First-principles data

tetragonal Ti4TaCo3 (P4/mmm, tetragonal) by DFT-PBEsol → near-Fermi-level density of states (DOS, window half-width ≈ 0.2 eV) 1.024 states/eV per atom
monoclinic Au2Ag8InSb (C2/m, monoclinic), at 5 GPa by DFT-PBEsol → lowest zone-center optical phonon frequency (negative if imaginary) 57.64 1/cm
Ga3AlN2P2 (Cm) by DFT (r2SCAN) → minimum first-shell distance around Ga 1.970 Å, longest Ga bond length in the first coordination shell 2.319 Å
MgTiZr2C (P4/mmm) by MS-B86bl → ΔEf -0.36 eV atom⁻¹
AlB2-type manganese diboride, +1.5% uniaxial strain along [1-100], other dimensions held by DFT (LDA) → net magnetic moment μ 0.00 μB/atom [measured: unstrained MnB2 (P6/mmm): saturation moment per atom 0.19 μB (per Mn atom, corrected for Mn3B4 impurity)]
tetragonal KCu2VO4 (I-42m, tetragonal) by DFT-PBEsol → ΔEf -1.53 eV atom⁻¹
trigonal ordered ZnS0.25Se0.5Te0.25 (P3m1, trigonal) by PET-OMat-S (machine-learned potential) → volume 24.2 A^3/atom
Sc3Rh3Ge2Si (P-62m) by DFT-PBEsol (remark: without LO-TO splitting) → highest optical phonon frequency at Γ 374 1/cm
trigonal WTaAl10 (P312, trigonal) by r2SCAN+rVV10 → volume 15.4 A^3/atom
cubic Mg3MnO4 (Pm-3m, cubic) by r2SCANh → net magnetic moment μ 0.00 μB/atom
tetragonal CuAu2BiSe4 (I-42m, tetragonal) by optB88-vdW (remark: doubtful: it includes the strain energy of another functional's geometry) → ΔEf -0.02 eV atom⁻¹
cubic Rb2HgTe (Fm-3m, cubic) by DFT-PBEsol → direction-averaged hole mass mh (harmonic mean) 0.623 m_e, Hill shear modulus 8.99 GPa, modulus of elasticity (Hill average) 22.57 GPa, single-crystal elastic constant C11 22.88 GPa, single-crystal elastic constant C12 11.65 GPa